Relaxed structures from a DFT study of these cases, among others:
- the reaction O(surface) + 2 HBr(g) → 2 Br(surface) + H2O(g) on initially bare anatase TiO2(101), after replacing 0.9 O per nm² by 2 Br each
- the reaction O(surface) + Br2(g) → 2 Br(surface) + 1/2 O2(g) on initially bare anatase TiO2(101), after replacing 0.9 O per nm² by 2 Br each
- the reaction O(surface) + 2 HBr(g) → 2 Br(surface) + H2O(g) on initially bare anatase TiO2(101), after replacing 1.7 O per nm² by 2 Br each
- the reaction O(surface) + Br2(g) → 2 Br(surface) + 1/2 O2(g) on initially bare anatase TiO2(101), after replacing 1.7 O per nm² by 2 Br each
- the removal of one surface atom as TiBr4(g) on initially bare anatase TiO2(101), after replacing 1.7 O per nm² by 2 Br each
- the reaction O(surface) + 2 HBr(g) → 2 Br(surface) + H2O(g) on initially bare anatase TiO2(101), after replacing 2.6 O per nm² by 2 Br each
- the reaction O(surface) + Br2(g) → 2 Br(surface) + 1/2 O2(g) on initially bare anatase TiO2(101), after replacing 2.6 O per nm² by 2 Br each
- the removal of one surface atom as TiBr4(g) on initially bare anatase TiO2(101), after replacing 2.6 O per nm² by 2 Br each

They can include metastable forms and reference structures, such as a clean host or a free molecule. Learned potentials proposed many of the starting structures, and made any amorphous part.

The surface at one coverage (Br2O95Ti48), relaxed in r2SCAN+rVV10 with the first 36 atoms held:
145
Lattice="11.3252 0 0 0 10.2475 0 0 0 32" pbc="T T F"
O 3.773 1.525 2
O 7.548 1.525 2
O 11.323 1.525 2
O 1.885 6.649 2
O 5.661 6.649 2
O 9.436 6.649 2
O 1.886 3.627 2.66
O 5.661 3.627 2.66
O 9.436 3.627 2.66
O 3.773 8.751 2.66
O 7.548 8.751 2.66
O 11.323 8.751 2.66
Ti 3.774 3.12 2.878
Ti 7.549 3.12 2.878
Ti 11.324 3.12 2.878
Ti 1.886 8.243 2.878
Ti 5.661 8.243 2.878
Ti 9.436 8.243 2.878
Ti 3.773 0.345 3.408
Ti 7.548 0.345 3.408
Ti 11.323 0.345 3.408
O 3.773 5.083 3.402
O 7.548 5.083 3.402
O 11.323 5.083 3.402
Ti 1.885 5.469 3.408
Ti 5.66 5.469 3.408
Ti 9.435 5.469 3.408
O 1.886 10.207 3.402
O 5.661 10.207 3.402
O 9.436 10.207 3.402
O 3.773 2.171 4.378
O 7.549 2.171 4.378
O 11.324 2.171 4.378
O 1.886 7.295 4.378
O 5.661 7.295 4.378
O 9.436 7.295 4.378
O 1.886 5.044 5.45
O 5.662 5.041 5.449
O 9.435 5.043 5.448
O 0 10.165 5.449
O 3.772 10.163 5.465
O 7.549 10.166 5.452
Ti 3.769 1.633 6.312
Ti 0.002 1.67 6.321
Ti 7.553 1.67 6.321
Ti 1.886 6.792 6.32
Ti 5.659 6.806 6.298
Ti 9.438 6.793 6.321
O 1.888 2.064 6.385
O 5.66 2.068 6.377
O 9.436 2.067 6.381
O 3.775 7.189 6.391
O 7.546 7.192 6.383
O 11.323 7.194 6.381
O 0 3.564 6.927
O 3.774 3.568 6.924
O 7.547 3.563 6.928
O 1.887 8.687 6.936
O 5.662 8.685 6.929
O 9.435 8.689 6.933
Ti 1.895 3.945 6.989
Ti 5.65 3.928 6.977
Ti 9.437 3.948 6.986
Ti 0 9.074 6.99
Ti 7.549 9.074 6.992
Ti 3.771 9.054 7.062
O 7.54 0.612 7.849
O 11.322 0.608 7.843
O 1.888 5.733 7.845
O 5.654 5.732 7.838
O 9.438 5.73 7.84
O 3.786 0.615 7.858
O 1.895 3.533 8.95
O 5.661 3.526 8.968
O 9.428 3.53 8.953
O 0.004 8.657 8.954
O 3.777 8.653 8.988
O 7.539 8.658 8.956
Ti 5.652 5.373 9.725
Ti 3.765 0.138 9.806
Ti 0.005 0.194 9.809
Ti 7.559 0.196 9.81
Ti 1.885 5.319 9.803
Ti 9.437 5.315 9.806
O 1.891 0.576 9.864
O 5.66 0.586 9.902
O 9.434 0.579 9.866
O 3.775 5.7 9.889
O 7.544 5.706 9.856
O 11.323 5.698 9.868
O 0 2.074 10.403
O 3.779 2.077 10.445
O 1.882 7.19 10.438
O 5.663 7.194 10.443
O 9.437 7.198 10.395
O 7.544 2.067 10.45
Ti 5.645 2.449 10.476
Ti 1.9 2.469 10.474
Ti 9.44 2.474 10.48
Ti 0.001 7.598 10.481
Ti 7.556 7.593 10.48
Ti 3.765 7.544 10.672
O 1.891 4.225 11.341
O 9.424 4.229 11.344
O 5.658 4.273 11.338
O 7.557 9.347 11.345
O 0.003 9.353 11.344
O 3.766 9.366 11.37
O 1.869 1.984 12.411
O 9.458 1.982 12.422
O 7.607 7.102 12.422
O 11.287 7.111 12.422
O 5.652 2.073 12.526
O 3.753 7.122 12.508
Ti 5.623 4.009 13.175
Ti 1.879 3.835 13.364
Ti 9.424 3.805 13.391
O 3.781 4.213 13.418
O 7.541 4.206 13.387
O 11.31 4.194 13.375
Ti 0.011 8.926 13.393
Ti 3.728 8.873 13.372
Ti 7.598 8.929 13.37
O 1.876 9.32 13.392
O 5.665 9.331 13.36
O 9.449 9.315 13.38
Ti 5.639 0.903 13.868
Ti 9.448 1.035 13.921
Ti 1.886 1.055 13.919
Ti 7.581 6.171 13.939
Ti 11.314 6.157 13.924
O -0.001 0.526 14.144
O 3.771 0.547 14.096
O 7.559 0.513 14.09
O 1.852 5.672 14.084
O 5.681 5.713 14.065
O 9.436 5.635 14.175
Ti 3.744 6.114 14.373
O 9.415 2.627 14.798
O 1.882 2.65 14.777
O 0 7.755 14.799
O 7.56 7.774 14.795
O 3.771 7.859 14.866
Br 5.733 2.636 15.608
Br 3.708 5.32 16.632

The surface at one coverage (Br4O94Ti48), relaxed in r2SCAN+rVV10 with the first 36 atoms held:
146
Lattice="11.3252 0 0 0 10.2475 0 0 0 32" pbc="T T F"
O 3.773 1.525 2
O 7.548 1.525 2
O 11.323 1.525 2
O 1.885 6.649 2
O 5.661 6.649 2
O 9.436 6.649 2
O 1.886 3.627 2.66
O 5.661 3.627 2.66
O 9.436 3.627 2.66
O 3.773 8.751 2.66
O 7.548 8.751 2.66
O 11.323 8.751 2.66
Ti 3.774 3.12 2.878
Ti 7.549 3.12 2.878
Ti 11.324 3.12 2.878
Ti 1.886 8.243 2.878
Ti 5.661 8.243 2.878
Ti 9.436 8.243 2.878
Ti 3.773 0.345 3.408
Ti 7.548 0.345 3.408
Ti 11.323 0.345 3.408
O 3.773 5.083 3.402
O 7.548 5.083 3.402
O 11.323 5.083 3.402
Ti 1.885 5.469 3.408
Ti 5.66 5.469 3.408
Ti 9.435 5.469 3.408
O 1.886 10.207 3.402
O 5.661 10.207 3.402
O 9.436 10.207 3.402
O 3.773 2.171 4.378
O 7.549 2.171 4.378
O 11.324 2.171 4.378
O 1.886 7.295 4.378
O 5.661 7.295 4.378
O 9.436 7.295 4.378
O 0 10.171 5.448
O 3.773 10.169 5.448
O 7.547 10.171 5.448
O 1.884 5.039 5.468
O 5.663 5.039 5.468
O 9.436 5.038 5.451
Ti 0.005 1.671 6.319
Ti 3.774 1.683 6.296
Ti 7.543 1.671 6.319
Ti 1.886 6.754 6.314
Ti 5.661 6.755 6.314
Ti 9.436 6.808 6.303
O 1.888 2.068 6.391
O 5.659 2.068 6.391
O 9.436 2.075 6.373
O 3.773 7.189 6.379
O 7.548 7.186 6.386
O 11.324 7.186 6.386
O 3.774 3.561 6.944
O 7.549 3.563 6.948
O 11.323 3.563 6.948
O 1.887 8.692 6.92
O 5.66 8.692 6.92
O 9.436 8.685 6.915
Ti 9.436 3.935 6.984
Ti 3.773 9.048 6.98
Ti 0.012 9.066 6.986
Ti 7.535 9.066 6.986
Ti 1.887 3.931 7.074
Ti 5.66 3.931 7.073
O 3.774 0.619 7.836
O 7.554 0.617 7.844
O 11.318 0.617 7.844
O 9.436 5.733 7.839
O 1.9 5.74 7.861
O 5.647 5.74 7.861
O 0.001 8.67 8.942
O 7.546 8.671 8.942
O 1.888 3.536 8.997
O 5.659 3.536 8.998
O 9.436 3.531 8.98
O 3.773 8.672 8.961
Ti 3.774 0.275 9.718
Ti 9.436 5.38 9.737
Ti 0.016 0.215 9.795
Ti 7.532 0.215 9.796
Ti 1.884 5.267 9.813
Ti 5.663 5.267 9.813
O 1.887 0.602 9.878
O 5.66 0.602 9.878
O 9.436 0.606 9.885
O 0 5.708 9.861
O 3.774 5.705 9.921
O 7.547 5.709 9.861
O 1.896 7.212 10.418
O 5.651 7.212 10.418
O 9.436 7.21 10.396
O 3.774 2.08 10.476
O 7.557 2.074 10.476
O 11.315 2.073 10.477
Ti 9.436 2.461 10.49
Ti 0.024 7.601 10.463
Ti 3.773 7.584 10.469
Ti 7.522 7.601 10.463
Ti 1.882 2.435 10.703
Ti 5.665 2.435 10.702
O 0.021 9.362 11.326
O 3.774 9.419 11.325
O 7.527 9.362 11.326
O 1.861 4.257 11.383
O 5.686 4.257 11.383
O 9.436 4.29 11.353
O 0.027 7.127 12.398
O 7.521 7.127 12.398
O 1.863 2.013 12.526
O 5.684 2.014 12.526
O 9.436 2.092 12.533
O 3.774 7.232 12.507
Ti 9.436 3.995 13.194
Ti 3.774 9.171 13.158
Ti 0.063 8.973 13.338
Ti 7.485 8.973 13.338
O 9.436 9.353 13.314
Ti 1.85 3.764 13.398
Ti 5.697 3.763 13.398
O 3.774 4.212 13.38
O 7.572 4.207 13.436
O 11.3 4.207 13.436
O 1.906 9.355 13.404
O 5.641 9.355 13.405
Ti 3.774 6.052 13.848
Ti 9.436 0.91 13.871
Ti 0.034 6.211 13.917
Ti 7.513 6.211 13.917
O 9.436 5.732 14.049
O 7.571 0.547 14.071
O 11.301 0.547 14.071
O 3.774 0.614 14.088
O 1.885 5.682 14.074
O 5.662 5.682 14.074
Ti 1.874 1.003 14.402
Ti 5.674 1.003 14.402
O 0.009 7.804 14.766
O 7.538 7.804 14.766
O 1.879 2.752 14.889
O 5.668 2.752 14.889
Br 9.436 2.675 15.625
Br 3.774 7.742 15.593
Br 1.78 0.198 16.642
Br 5.768 0.197 16.642

The surface at one coverage (Br6O93Ti48), relaxed in r2SCAN+rVV10 with the first 36 atoms held:
147
Lattice="11.3252 0 0 0 10.2475 0 0 0 32" pbc="T T F"
O 3.773 1.525 2
O 7.548 1.525 2
O 11.323 1.525 2
O 1.885 6.649 2
O 5.661 6.649 2
O 9.436 6.649 2
O 1.886 3.627 2.66
O 5.661 3.627 2.66
O 9.436 3.627 2.66
O 3.773 8.751 2.66
O 7.548 8.751 2.66
O 11.323 8.751 2.66
Ti 3.774 3.12 2.878
Ti 7.549 3.12 2.878
Ti 11.324 3.12 2.878
Ti 1.886 8.243 2.878
Ti 5.661 8.243 2.878
Ti 9.436 8.243 2.878
Ti 3.773 0.345 3.408
Ti 7.548 0.345 3.408
Ti 11.323 0.345 3.408
O 3.773 5.083 3.402
O 7.548 5.083 3.402
O 11.323 5.083 3.402
Ti 1.885 5.469 3.408
Ti 5.66 5.469 3.408
Ti 9.435 5.469 3.408
O 1.886 10.207 3.402
O 5.661 10.207 3.402
O 9.436 10.207 3.402
O 3.773 2.171 4.378
O 7.549 2.171 4.378
O 11.324 2.171 4.378
O 1.886 7.295 4.378
O 5.661 7.295 4.378
O 9.436 7.295 4.378
O 3.773 10.167 5.449
O 7.549 10.167 5.449
O 11.324 10.167 5.449
O 1.886 5.043 5.467
O 5.661 5.043 5.467
O 9.436 5.043 5.467
Ti -0.001 1.683 6.296
Ti 3.774 1.683 6.296
Ti 7.549 1.683 6.296
Ti 1.886 6.761 6.312
Ti 5.661 6.762 6.312
Ti 9.436 6.761 6.312
O 1.886 2.069 6.389
O 5.661 2.069 6.389
O 9.436 2.069 6.389
O 3.773 7.191 6.38
O 7.549 7.191 6.38
O 11.324 7.191 6.38
O 3.774 3.561 6.94
O 7.549 3.561 6.94
O 11.324 3.561 6.94
O 1.886 8.691 6.932
O 5.661 8.691 6.932
O 9.436 8.691 6.932
Ti 3.773 9.049 6.983
Ti 7.548 9.049 6.983
Ti 11.323 9.049 6.983
Ti 1.886 3.933 7.07
Ti 5.661 3.933 7.07
Ti 9.436 3.932 7.07
O 3.773 0.617 7.834
O 7.548 0.617 7.834
O 11.323 0.617 7.834
O 1.886 5.751 7.862
O 5.661 5.751 7.862
O 9.436 5.751 7.862
O 1.886 3.553 8.984
O 5.661 3.553 8.984
O 9.436 3.553 8.984
O -0.001 8.672 8.976
O 3.774 8.672 8.976
O 7.549 8.672 8.976
Ti 0 0.277 9.719
Ti 3.775 0.277 9.719
Ti 7.55 0.277 9.719
Ti 1.886 5.294 9.806
Ti 5.661 5.294 9.806
Ti 9.436 5.294 9.806
O 1.886 0.601 9.869
O 5.661 0.601 9.869
O 9.436 0.601 9.868
O 3.774 5.741 9.898
O 7.549 5.741 9.898
O 11.324 5.741 9.898
O 3.774 2.092 10.436
O 7.549 2.092 10.435
O 11.324 2.092 10.435
O 1.886 7.222 10.476
O 5.661 7.222 10.476
O 9.436 7.222 10.476
Ti -0.001 7.597 10.49
Ti 3.774 7.597 10.49
Ti 7.549 7.597 10.49
Ti 1.886 2.442 10.673
Ti 5.661 2.442 10.673
Ti 9.436 2.442 10.673
O 3.773 9.445 11.345
O 7.548 9.445 11.345
O 11.323 9.445 11.345
O 1.886 4.264 11.356
O 5.661 4.265 11.356
O 9.436 4.264 11.356
O 1.887 2.019 12.498
O 5.661 2.019 12.498
O 9.436 2.019 12.498
O 3.774 7.258 12.518
O 7.549 7.258 12.518
O 11.324 7.258 12.518
Ti 3.768 9.191 13.174
Ti 7.543 9.191 13.174
Ti 11.318 9.191 13.174
Ti 1.886 3.747 13.36
Ti 5.661 3.747 13.36
Ti 9.436 3.747 13.36
O 3.774 4.207 13.359
O 7.549 4.207 13.359
O 11.324 4.207 13.359
O 1.886 9.366 13.448
O 5.662 9.366 13.448
O 9.437 9.366 13.449
Ti -0.001 6.059 13.837
Ti 3.774 6.059 13.837
Ti 7.549 6.059 13.837
O 1.886 5.68 14.003
O 5.661 5.68 14.003
O 9.436 5.68 14.003
O 3.774 0.634 14.073
O 7.549 0.634 14.074
O 11.324 0.634 14.074
Ti 1.886 1.019 14.426
Ti 5.661 1.019 14.426
Ti 9.436 1.019 14.426
O 1.886 2.779 14.874
O 5.661 2.778 14.874
O 9.436 2.779 14.874
Br 3.774 7.714 15.607
Br 7.549 7.714 15.607
Br 11.324 7.714 15.607
Br 1.886 0.292 16.685
Br 5.661 0.292 16.685
Br 9.436 0.292 16.685

The surface at one coverage (Br8O92Ti48), relaxed in r2SCAN+rVV10 with the first 36 atoms held:
148
Lattice="11.3252 0 0 0 10.2475 0 0 0 32" pbc="T T F"
O 3.773 1.525 2
O 7.548 1.525 2
O 11.323 1.525 2
O 1.885 6.649 2
O 5.661 6.649 2
O 9.436 6.649 2
O 1.886 3.627 2.66
O 5.661 3.627 2.66
O 9.436 3.627 2.66
O 3.773 8.751 2.66
O 7.548 8.751 2.66
O 11.323 8.751 2.66
Ti 3.774 3.12 2.878
Ti 7.549 3.12 2.878
Ti 11.324 3.12 2.878
Ti 1.886 8.243 2.878
Ti 5.661 8.243 2.878
Ti 9.436 8.243 2.878
Ti 3.773 0.345 3.408
Ti 7.548 0.345 3.408
Ti 11.323 0.345 3.408
O 3.773 5.083 3.402
O 7.548 5.083 3.402
O 11.323 5.083 3.402
Ti 1.885 5.469 3.408
Ti 5.66 5.469 3.408
Ti 9.435 5.469 3.408
O 1.886 10.207 3.402
O 5.661 10.207 3.402
O 9.436 10.207 3.402
O 3.773 2.171 4.378
O 7.549 2.171 4.378
O 11.324 2.171 4.378
O 1.886 7.295 4.378
O 5.661 7.295 4.378
O 9.436 7.295 4.378
O 1.884 5.046 5.463
O 5.664 5.044 5.452
O 9.433 5.04 5.466
O 0.002 10.168 5.452
O 3.77 10.164 5.465
O 7.547 10.17 5.463
Ti 7.549 1.639 6.305
Ti -0.001 1.689 6.296
Ti 3.773 1.651 6.299
Ti 1.886 6.763 6.305
Ti 5.662 6.813 6.296
Ti 9.436 6.775 6.299
O 1.888 2.063 6.395
O 5.661 2.073 6.378
O 9.435 2.073 6.382
O 3.772 7.196 6.382
O 7.551 7.187 6.395
O 11.323 7.197 6.378
O 3.776 3.564 6.934
O 7.547 3.57 6.944
O 11.322 3.561 6.936
O 1.885 8.694 6.944
O 5.659 8.684 6.936
O 9.439 8.688 6.934
Ti 5.662 3.933 6.991
Ti 0 9.057 6.991
Ti 1.895 3.925 7.067
Ti 9.425 3.92 7.051
Ti 3.762 9.043 7.05
Ti 7.557 9.048 7.067
O 11.304 0.63 7.836
O 5.641 5.754 7.836
O 3.792 0.618 7.85
O 7.555 0.634 7.855
O 9.454 5.742 7.85
O 1.893 5.758 7.855
O 9.436 3.549 9.014
O 1.878 3.564 8.972
O 5.665 3.571 8.976
O 0.002 8.695 8.976
O 3.773 8.673 9.014
O 7.54 8.688 8.972
Ti 3.765 0.226 9.747
Ti 0.002 0.312 9.724
Ti 9.428 5.35 9.747
Ti 5.664 5.435 9.724
Ti 7.557 0.197 9.783
O 1.888 0.637 9.845
Ti 1.894 5.321 9.783
O 7.551 5.761 9.845
O 5.664 0.628 9.896
O 9.436 0.638 9.904
O 0.002 5.752 9.896
O 3.773 5.762 9.904
O 3.79 2.108 10.446
O 9.452 7.232 10.446
O 7.546 2.105 10.494
O 11.312 2.11 10.483
Ti 5.663 2.493 10.489
O 1.884 7.228 10.494
O 5.649 7.234 10.483
Ti 0.001 7.617 10.489
Ti 1.907 2.459 10.664
Ti 9.414 2.463 10.665
Ti 3.751 7.587 10.665
Ti 7.569 7.582 10.664
O 1.93 4.288 11.329
O 5.692 4.351 11.327
O 7.592 9.412 11.329
O 0.029 9.475 11.327
O 9.385 4.318 11.355
O 3.722 9.442 11.355
O 1.898 2.07 12.479
O 5.649 2.196 12.502
O 7.56 7.193 12.479
O 11.311 7.319 12.502
O 9.405 2.159 12.643
O 3.743 7.283 12.643
Ti 9.377 3.961 13.225
Ti 5.71 4.102 13.159
O 11.312 4.337 13.244
Ti 3.714 9.084 13.225
Ti 0.047 9.225 13.158
O 5.649 9.461 13.244
Ti 1.873 3.862 13.302
Ti 7.536 8.986 13.302
O 3.796 4.289 13.414
O 9.459 9.412 13.414
O 7.545 4.275 13.455
O 1.882 9.399 13.455
Ti 5.64 1.017 13.84
Ti 11.303 6.14 13.84
O 7.526 0.64 13.973
O 0 0.669 14.029
O 3.771 0.698 14.004
O 1.864 5.764 13.973
O 5.662 5.793 14.029
O 9.434 5.822 14.004
Ti 9.384 0.872 14.302
Ti 3.721 5.996 14.302
Ti 1.894 1.123 14.369
Ti 7.556 6.247 14.369
O 1.812 2.878 14.804
O 7.475 8.002 14.804
Br 5.734 2.67 15.609
Br 9.712 3.083 15.582
Br 0.071 7.794 15.609
Br 4.05 8.207 15.582
Br 9.204 0 16.526
Br 3.542 5.124 16.526
Br 1.871 0.468 16.657
Br 7.533 5.592 16.657

The surface at one coverage (Br12O90Ti48), relaxed in r2SCAN+rVV10 with the first 36 atoms held:
150
Lattice="11.3252 0 0 0 10.2475 0 0 0 32" pbc="T T F"
O 3.773 1.525 2
O 7.548 1.525 2
O 11.323 1.525 2
O 1.885 6.649 2
O 5.661 6.649 2
O 9.436 6.649 2
O 1.886 3.627 2.66
O 5.661 3.627 2.66
O 9.436 3.627 2.66
O 3.773 8.751 2.66
O 7.548 8.751 2.66
O 11.323 8.751 2.66
Ti 3.774 3.12 2.878
Ti 7.549 3.12 2.878
Ti 11.324 3.12 2.878
Ti 1.886 8.243 2.878
Ti 5.661 8.243 2.878
Ti 9.436 8.243 2.878
Ti 3.773 0.345 3.408
Ti 7.548 0.345 3.408
Ti 11.323 0.345 3.408
O 3.773 5.083 3.402
O 7.548 5.083 3.402
O 11.323 5.083 3.402
Ti 1.885 5.469 3.408
Ti 5.66 5.469 3.408
Ti 9.435 5.469 3.408
O 1.886 10.207 3.402
O 5.661 10.207 3.402
O 9.436 10.207 3.402
O 3.773 2.171 4.378
O 7.549 2.171 4.378
O 11.324 2.171 4.378
O 1.886 7.295 4.378
O 5.661 7.295 4.378
O 9.436 7.295 4.378
O 3.773 10.166 5.424
O 7.548 10.166 5.424
O 11.323 10.166 5.424
O 1.886 5.038 5.49
O 5.661 5.038 5.49
O 9.436 5.038 5.49
Ti 3.773 1.712 6.283
Ti 7.548 1.712 6.283
Ti 11.323 1.712 6.283
O 1.886 2.108 6.365
O 5.661 2.108 6.365
O 9.436 2.108 6.365
Ti 1.886 6.77 6.363
Ti 5.661 6.77 6.363
Ti 9.436 6.77 6.363
O 3.773 7.182 6.402
O 7.549 7.182 6.401
O 11.324 7.182 6.401
O 1.886 8.691 6.919
O 5.661 8.691 6.919
O 9.436 8.691 6.919
O 3.773 3.568 7.002
O 7.548 3.568 7.002
O 11.323 3.568 7.002
Ti 3.773 9.072 6.955
Ti 7.548 9.072 6.955
Ti 11.323 9.072 6.955
Ti 1.886 3.968 7.058
Ti 5.661 3.968 7.058
Ti 9.436 3.968 7.058
O 3.773 0.629 7.77
O 7.548 0.629 7.77
O 11.323 0.629 7.77
O 1.886 5.728 7.903
O 5.661 5.728 7.903
O 9.436 5.728 7.903
O -0.001 8.71 8.964
O 3.774 8.71 8.964
O 7.549 8.71 8.964
O 1.886 3.52 9.05
O 5.661 3.52 9.051
O 9.436 3.52 9.05
Ti 0 0.247 9.666
Ti 3.775 0.247 9.666
Ti 7.55 0.247 9.666
O 1.886 0.695 9.688
O 5.661 0.695 9.688
O 9.436 0.695 9.688
Ti 1.886 5.296 9.956
Ti 5.661 5.295 9.956
Ti 9.436 5.296 9.956
O 3.773 5.74 9.977
O 7.548 5.74 9.978
O 11.324 5.74 9.977
O 1.886 7.267 10.413
O 5.661 7.267 10.413
O 9.436 7.266 10.413
Ti 1.886 2.494 10.605
Ti 5.661 2.494 10.605
Ti 9.436 2.494 10.604
Ti 3.773 7.666 10.555
Ti 7.548 7.666 10.555
Ti 11.323 7.666 10.555
O 3.774 1.988 10.741
O 7.549 1.988 10.741
O 11.324 1.988 10.741
O 3.773 9.577 11.332
O 7.548 9.577 11.333
O 11.324 9.577 11.333
O 1.886 4.143 11.435
O 5.661 4.143 11.435
O 9.436 4.143 11.434
O 1.886 1.347 12.494
O 5.661 1.347 12.493
O 9.436 1.347 12.494
Ti 3.773 0.748 12.735
Ti 7.549 0.748 12.735
Ti 11.323 0.748 12.735
Br -0.001 6.889 12.89
Br 3.774 6.889 12.89
Br 7.549 6.888 12.89
O 3.774 2.603 13.574
O 7.549 2.603 13.574
O 11.324 2.603 13.574
Ti 1.886 2.983 13.966
Ti 5.661 2.983 13.966
Ti 9.436 2.982 13.966
O 3.774 9.898 14.087
O 7.549 9.898 14.087
O 11.324 9.898 14.087
O 1.886 4.664 14.569
O 5.661 4.664 14.569
O 9.436 4.664 14.569
O 1.886 7.998 15.247
O 5.661 7.998 15.247
O 9.436 7.998 15.247
Ti 3.774 8.415 15.294
Ti 7.549 8.415 15.294
Ti 11.324 8.415 15.294
Ti 1.886 6.059 15.74
Ti 5.661 6.059 15.74
Ti 9.436 6.059 15.74
O 3.774 6.492 15.766
O 7.549 6.492 15.766
O 11.324 6.492 15.766
Br 1.886 1.868 16.012
Br 5.661 1.868 16.012
Br 9.436 1.868 16.012
Br 3.774 9.336 17.453
Br 7.549 9.336 17.453
Br 11.324 9.336 17.454
Br 1.886 5.209 17.921
Br 5.661 5.209 17.921
Br 9.436 5.209 17.921
